DFT results

Compound  Space group  Functional  Result  measured
Au2Rb2Se4Zr  C222, no. 21  r2SCAN+rVV10  calculated band gap 1.26 eV  -
Sc2Zn16Sn  R3m  r²SCAN  shear modulus 55.7 GPa; Young's modulus 139 GPa; Poisson ratio 0.25; density 7.08 g/cm³; hydrostatic bulk modulus 92.6 GPa; universal anisotropy index 0.05  -
AlIr2Mg2  P4/mbm, no. 127  r²SCAN  formation energy -0.59 eV per atom  -
Rb3S3Tl  C2/m, no. 12  r2SCAN+rVV10  formation energy -1.06 eV per atom  -
PtRh5Zn6  Cmmm, no. 65  r²SCAN  width of hyperbolic range 0.00 eV; mean interband ε2 from 800 to 2500 nm 16  -
Mo8NbTa3  Immm, no. 71  r²SCAN  mean Bader charge (Ta) 0.56 e; mean Bader charge (Nb) 0.67 e; mean Bader charge (Mo) -0.29 e  -
GeNi2  P-3m1, no. 164  r²SCAN  formation energy -0.15 eV per atom  GeNi2 (Pnma): formation enthalpy -26.3 kcal/mol, or -0.38 eV/atom (298 K)
Ca2Cl9K3Sn  P-3m1, no. 164  r2SCAN+rVV10  band centre from the valence band top (filled shells, Cl 3p) -2.44 eV  -
SrRhO3  I4/mcm  r²SCAN  permittivity at 633 nm (ε1) 1.1; permittivity at 633 nm (ε2) 12  -
Au2NbV2  I4/mmm, no. 139  r²SCAN  reflectance (450 nm) 59 %; reflectance (550 nm) 59 %; reflectance (633 nm) 57 %; reflectance (650 nm) 57 %  -
Cu7O19V6  P-1, no. 2  r2SCAN+U  nearest neighbours (V–O) 1.68 Å; nearest neighbours (Cu–O) 1.95 Å  -
C18H26Lu2N2O20  P-1, no. 2  r2SCAN+rVV10  volume 9.6 Å³ per atom  -